DFT results

| Formula | Space group | System | Theory | Remark | E_form [eV per atom] |
|---|---|---|---|---|---|
| monoclinic Sc5SbP3Se | No. 8 | - | PET-OMat-S (machine-learned potential) | - | -1.41 |
| tetragonal Pt7MnGe2 | No. 139 | - | DFT (PBEsol) | - | -0.35 |
| monoclinic AlCrSe3 | No. 11 | 2D form, 1 layer thick | r2SCAN+rVV10 | - | -0.84 |
| monoclinic ordered Mg0.5Hg0.5S | No. 8 | - | DFT (PBEsol) | - | -0.79 |
| tetragonal Ni8PtFe6Mn | No. 107 | - | DFT (PBEsol) | - | -0.05 |
| trigonal RhGe4 | No. 152 | - | WC | doubtful: it includes the strain energy of another functional's geometry | -0.22 |
| hexagonal TiZrGe | No. 189 | - | SevenNet-l3i5 (machine-learned potential) | - | -0.55 |
| cubic AlCoFe2 | No. 216 | - | optB86b-vdW | doubtful: it includes the strain energy of another functional's geometry | -0.27 |
| cubic CuAg2Mg | No. 225 | - | MACE-MPA-0 (machine-learned potential) | - | -0.08 |
| triclinic ordered PdSe0.25S0.75 | No. 2 | - | PET-MAD-S 1.6 (machine-learned potential) | - | -0.46 |
| trigonal Sn6In2CuAu3 | No. 164 | - | hybrid DFT (HSE06) | doubtful: it includes the strain energy of another functional's geometry | -0.02 |
| tetragonal Sr3SiO5 | No. 130 | - | r2SCAN+D3(BJ)-ATM | - | -3.27 |